Task: estimate the HSE06-D3(BJ)//r2SCAN+rVV10 result for the reaction aniline → NHPh* + H* (by N-H scission) on amorphous Al2O3 surface with 7.2 F atoms per nm² (supercell area of 1.11 nm²) (remark: not checked against measurements; one patch of a glass that a learned potential made; the slab has a lower form).
Answer: energy of the adsorbed products relative to the separated reactants -0.47 eV

Q: What does DFT-r2SCAN give for an O atom (bonded to 1 In, 1 Ga and 2 Zn; 3.99 Å from the defect) at an O vacancy holding one H (charge -1; as H on metal; the missing O was bonded to 3 In and 1 Zn; nearest metals In at 2.2 Å, In at 2.2 Å, Zn at 2.3 Å, In at 2.3 Å and Ga at 3.2 Å) in amorphous In-Ga-Zn oxide (In:Ga:Zn = 4:2:3) (remark: such values missed their lab check; a learned potential made the glass; it may ionize in a larger cell; metals trap two of the electrons, and in HSE06 such forms are almost never as stable as charge +1)?
A: The ¹⁷O quadrupolar coupling constant C_Q is 3.58 MHz and the EFG tensor asymmetry is 0.33.

Task: estimate the a collision-limit estimate on ωB97M-V//PBE0-D3(BJ) result for the gas-phase reaction CrO → Cr + O (remark: not checked against measurements; unsure, as CCSD(T) disagrees).
Answer: log10(k∞,max/s⁻¹) at 200 °C -29.9, log10(k∞,max/s⁻¹) at 300 °C -22.1 and log10(k∞,max/s⁻¹) at 400 °C -16.5

Q: What does HSE06 on r2SCAN geometries give for R3m-phase InGaZnO4 doped on the Zn site at Ca/(Ca + Zn) = 25 at.% (3.1×10²¹ Ca atoms/cm³) (layered Ga/Zn ordering, periodically repeated neutral impurities, r2SCAN lattice of the pure host crystal, spin-orbit coupling not included) (remark: this method missed its lab check)?
A: The calculated shift in bandgap energy from the undoped to the doped crystal (host-like band edges) is 0.380 eV.

Task: estimate the HSE06 on r2SCAN+rVV10 geometries result for a vacuum-separated Hf0.5Zr0.5O2 (010) slab containing 6 cation planes and constructed from the non-centrosymmetric orthorhombic structure (space group Pca2_1) (polar axis: c, ordering: alternate Hf/Zr planes, surface substitution: O → 2 F, count on each face: 1 per 27 Å² cell) (remark: this method missed its lab check; the k-mesh can miss a band edge).
Answer: depth of the bulk valence band maximum below the average of the two surface vacuum levels 9.75 eV

Task: estimate the HSE06 on r2SCAN geometries result for an In atom (with a share of the trapped electrons; neighbours O at 2.07, 2.14, 2.20, 2.28 and 2.43 Å; nearest metal In at 2.85 Å; 1.89 Å from the defect) at an O vacancy holding one H (charge -1; as H on metal; the missing O was bonded to 3 In; nearest metals In at 1.9 Å, In at 1.9 Å, In at 2.0 Å, Zn at 2.9 Å and Ga at 3.5 Å) in amorphous InGaZnO4 (cooled at 3 K/ps) (remark: such values missed their lab check, which had only other elements; a learned potential made the glass; metals trap two of the electrons, and in HSE06 such forms are almost never as stable as charge +1; includes a lasting rearrangement of the glass; the sign means little, as η is near 1).
Answer: ¹¹⁵In C_Q 125 MHz and EFG tensor asymmetry 0.97

Task: estimate the a collision-limit estimate on CCSD(T)//PBE0-D3(BJ) result for the gas-phase reaction ZrF4(OH2) → ZrF4 + H2O (remark: not checked against measurements).
Answer: log10(k∞,max/s⁻¹) at 200 °C 8.4, log10(k∞,max/s⁻¹) at 300 °C 9.7 and log10(k∞,max/s⁻¹) at 400 °C 10.6

Q: What does TASK give for Ru2YSi2 [I4/mmm] (remark: not checked against measurements)?
A: The spin-summed Fermi surface area is 22.7 Å⁻², the vF (Fermi-surface average) is 6.35 ×10⁵ m/s and the Fermi-level DOS per atom is 0.384 states/(eV atom).

Q: What does CCSD(T)//ωB97X-D3(BJ) give for the gas-phase dissociation TeH(SiMe3) → TeH + SiMe3 (remark: not checked against measurements)?
A: The bond cleavage energy at 0 K is 2.89 eV.

Task: estimate the RPBE on rescaled r2SCAN geometries result for a suspended 1.56 nm diameter [100]-oriented nanowire of gold [Fm-3m] (45 atoms per unit cell, T = 300 K, transport along the wire axis) (remark: not checked against measurements).
Answer: conductance in the ballistic limit (Fermi energy shifted by -0.2 eV) 19.3 G₀, conductance in the ballistic limit (Fermi energy shifted by -0.1 eV) 18.4 G₀, conductance in the ballistic limit (Fermi energy shifted by +0.1 eV) 20.4 G₀ and conductance in the ballistic limit (Fermi energy shifted by +0.2 eV) 18.0 G₀

Q: What does ωB97M-V//ωB97X-D3(BJ) give for the gas-phase ion-pair formation e⁻ + PCl2(NHMe) → PCl(NHMe)⁺ + Cl⁻ + e⁻ (remark: not checked against measurements)?
A: The thermodynamic threshold energy at 0 K is 6.78 eV.

Task: estimate the DFT-r2SCAN result for the 13 O atoms (those within 4 Å of the defect) at an O vacancy (charge 0; the missing O was bonded to 2 Ga and 2 Zn; nearest metals Ga at 1.5 Å, Ga at 1.7 Å, Zn at 2.5 Å, Zn at 2.6 Å and Ga at 3.3 Å) in amorphous Ga-Zn mixed oxide with a molar Ga-to-Zn ratio of 5:1 (remark: not checked against measurements; a learned potential made the glass).
Answer: initial-state contribution to the mean oxygen 1s binding-energy shift from the same atoms in the absence of the defect -0.03 eV

Q: What does ωB97M-V//ωB97X-D3(BJ) give for gaseous ZrF(NH2) (name: amidofluorozirconium) (remark: a ground state's spin is unsure)?
A: The E(cation, optimized) − E(cation, neutral geometry) is -0.18 eV and the E(anion, optimized) − E(anion, neutral geometry) is -0.05 eV.

Q: What does ωB97X-D3(BJ) give for the product complex of the gas-phase protolysis RhCp(CO)2 + HI → RhI(CO)2 + CpH (multiplicity: singlet)?
A: The ΔS(298 K, 1 bar) relative to separated reactants is -141.6 J/(mol K) and the Hirshfeld fragment charge (first reactant) is 0.23 e.

Task: estimate the LAK ΔSCF on r2SCAN geometries result for an In atom (neighbours O at 2.09, 2.18, 2.27, 2.28 and 2.40 Å; H at 1.78 Å; nearest metal Zn at 2.92 Å; 1.78 Å from the defect) at interstitial H (charge -1; as H on metal; nearest metals In at 1.8 Å, Zn at 1.9 Å, In at 2.7 Å, Zn at 2.8 Å and Zn at 3.6 Å) in amorphous InGaZnO_x (In/Ga/Zn molar ratio 5/1/3) (remark: not checked against measurements; a learned potential made the glass; usually not the lowest form at this charge; without the cell's charged background, about 0.2 eV higher per unit of positive charge).
Answer: ΔBE(In 3d) relative to the In mean in the defect-free film -0.51 eV

Task: estimate the r2SCAN-D4//ωB97X-D3(BJ) result for gas-phase OH⁺ formation via e⁻ + SnO(OH)2 → SnO(OH) + OH⁺ + 2e⁻ (remark: not checked against measurements).
Answer: thermodynamic threshold energy at 0 K 15.86 eV

Q: What does r2SCAN+rVV10 give for the reaction MoCl5 → MoCl4* + Cl* at a full inhibitor layer of acetic acid (bound by AcOH + OH* → C2H3O2* + H2O; 3.8 per nm²), less one molecule per cell, on disordered RuO2 layer on Ru(0001), with 3.8 OH per nm² (a model of ruthenium's native oxide) (1.57 nm² cell) (remark: not checked against measurements; one patch of a glass that a learned potential made; the reference layer relaxed to a lower form)?
A: The transition-state energy referenced to the reactants at infinite separation is -1.71 eV, the barrier height measured from the adsorbed state is 0.27 eV, the ΔETS, inhibited minus uninhibited surface, each at its best site is 0.54 eV and the energy of the adsorbed products relative to the separated reactants is -2.03 eV.

Task: estimate the r2SCAN + Boltzmann transport with a constant relaxation time result for LaB6 [Pm-3m] (r2SCAN structure) (remark: this method missed its lab check on Hall coefficients for a constant mean free path).
Answer: ordinary low-field Hall coefficient RH at 295 K (negative for electrons) -3.67 ×10⁻¹⁰ m³/C

Q: What does DFT-r2SCAN give for substitutional O in diamond-cubic germanium (at the measured lattice, charge -2, Cs symmetry, atom: the defect's O, with 2 Ge as neighbours)?
A: The ωE (stiffest axis, all other atoms clamped) is 653 cm⁻¹, the middle principal Einstein frequency of the atom with the rest of the lattice held fixed is 227 cm⁻¹ and the Einstein wavenumber along the softest principal axis (all other atoms fixed) is 130 cm⁻¹.

Q: What does DFT-PBEsol give for monoclinic ZrO2 (space group P21/c) with germanium at a cation fraction of 12.5% filling one adjacent cation plane after another, the planes being normal to the polar phase's a axis (σ = 0, Zr28Ge4O64 supercell) (remark: not checked against measurements)?
A: The energy relative to the polar orthorhombic Pca2_1 phase is -33.9 meV per formula unit.

Task: estimate the r2SCAN+rVV10 result for the reaction CF3COOH → O2CCF3* + H* on bare (0001) face of ruthenium (supercell area of 1.01 nm²).
Answer: Bader atomic charge of the Ru atom taking part in the reaction, at the transition state 0.21 e and Bader atomic charge of the H atom taking part in the reaction, at the transition state 0.13 e

Task: estimate the optB88-vdW//r2SCAN+rVV10 result for the reaction Ta(NMe2)5 → Ta(NMe2)4* + NMe2* (Ta(NMe2)5 = pentakis(dimethylamido)tantalum) on bare (0001) face of cobalt (supercell area of 0.84 nm²) (remark: not checked against measurements).
Answer: annealed-surface reaction energy, separated reactants to adsorbed products -1.23 eV

Task: estimate the DFT-r2SCAN result for B on C's site at the Si core of the Frank partial of vacancy type in SiC [P63mc] (4H polytype, Burgers vector 1/4[0001], line along ⟨11-20⟩, fault plane (0001), lowest core structure found, one defect per 12.3 Å of line).
Answer: dNN(B), bulk, q = -1 1.91 angstrom and Löwdin partial charge of B in the bulk for the -1 charge state -1.15 e

Task: estimate the r2SCAN+rVV10 result for the reaction MoOCl4 → MoOCl3* + Cl* on bare (111) face of copper (supercell area of 0.88 nm²) (remark: this method missed its lab check on barriers).
Answer: barrier height measured from the adsorbed state 0.27 eV and transition-state energy referenced to the reactants at infinite separation -2.75 eV

Task: estimate the r2SCAN-D4//ωB97X-D3(BJ) result for the gas-phase reaction between Si2H6 and SiH2 yielding the insertion product Si3H8.
Answer: reaction enthalpy ΔHr (298 K) -256.5 kJ mol⁻¹

Task: estimate the DFT-PBEsol result for 4-atom Mo nucleus on an Al(111) substrate (best structure from the search, no reaction with the substrate) (remark: the same calculation in r2SCAN+rVV10 missed its lab check; rests on an intact structure that is metastable against reacting with the surface).
Answer: energy gain per atom on clustering of isolated adatoms (positive if clustering is favourable) 1.51 eV, energy to remove one atom from the cluster as an isolated adatom 1.82 eV, formation energy per atom relative to the bulk metal 1.96 eV, per-atom atomisation energy of the adsorbed cluster into gas-phase atoms, leaving the clean slab 5.16 eV and E_2 + E_2 − EN (adsorbed clusters, N the total number of atoms) 1.88 eV

Task: estimate the DFT-r2SCAN result for tin at the coincidence-lattice interface of copper (111) with the titanium-terminated (111) face of TiN (interfacial solute density of one atom per 0.66 nm², 4:3 surface cells in coincidence at 30°, TiN side strained by -2.4% and -2.4%) (remark: not checked against measurements; an idealized interface, with no sites tried inside the TiN; the conductor would break within itself first).
Answer: free-surface segregation energy of a solute from a substitutional site in bulk Cu to the TiN fracture surface (negative if bound) -1.43 eV

Q: What does r2SCAN+rVV10 give for the reaction Si-H + H2 → Si-H + H2 of one molecule with one Si-H bond in hydrogenated amorphous silicon carbide (a-SiC:H, 42 at.% H, Si40C44H60 cell) (attack at Si bearing 1 H and 3 C, leaving H attached to 1 Si, at one 1.47 Å bond selected for a low-energy TS) (remark: this method missed its lab check on reaction energies; the glass is a bond-switching model; an exchange, so it measures only a rearrangement of the glass)?
A: The Gibbs energy of reaction ΔrG (25 °C, by-product as a free gas, all partial pressures 1 bar) is 0.00 eV, the Gibbs energy of reaction ΔrG (400 °C, by-product as a free gas, all partial pressures 1 bar) is 0.00 eV and the Gibbs energy of reaction ΔrG (900 °C, by-product as a free gas, all partial pressures 1 bar) is 0.00 eV.

Q: What does r2SCAN+rVV10 give for the etch step *TiCl3 + HCl(g) → *TiCl3-Cl + H (on 1 O) (HCl splitting its H-Cl bond; once the site has reacted with 3 HCl) on bare anatase TiO2(101) (1.16 nm² cell) (remark: not checked against measurements)?
A: The energy of adsorption before the reaction step (negative if bound) is -0.70 eV.

Q: What does ωB97X-D3(BJ) give for the gas-phase protolysis MoO2F2 + HCOOH → MoO2(HCOO)F + HF?
A: The ΔS_rxn at 298 K and 1 bar is -27.5 J/(mol K) and the zero-point energy correction to the reaction enthalpy is -6.6 kJ mol⁻¹.

Task: estimate the TASK on r2SCAN geometries result for 4H-SiC (P63mc) with Al on 2.08% of the Si sites (1.0×10²¹ cm⁻³) (periodic array of neutral dopants, site beside 4 C (hexagonal), at the undoped r2SCAN lattice, site symmetry 3m, no spin-orbit coupling) (remark: not checked against measurements; another form is close in energy, and other methods may prefer it).
Answer: ΔEV on doping (host-core aligned) 0.063 eV, VBM spectral weight 96 %, aluminum character of the valence band edge 1.2 %, CBM energy of the doped crystal relative to the pristine CBM, after alignment at the host cores 0.059 eV, Bloch spectral weight of the CB edge 99 % and Al character at the bottom of the conduction band 0.6 %

Task: estimate the PBEsol ΔSCF on r2SCAN+rVV10 geometries result for a surface Mo atom (bonded to 10 Mo, and to O and C of the adsorbate; 0.1 Å above the adsorbate-free surface's top heavy atom; one of 3 alike) beside intact adsorbed W(CO)6 on adsorbate-free Mo (110) facet (adsorbate coverage of 0.89 per nm²) (remark: its lab check passed, but had no case like this; partly dissociated, with a bond stretched by over 18%).
Answer: molybdenum 3d5/2 electron binding energy below the Fermi level after calibration against a single experimental peak 227.96 eV and Mo 3d5/2 core-level shift with respect to the substrate line 0.06 eV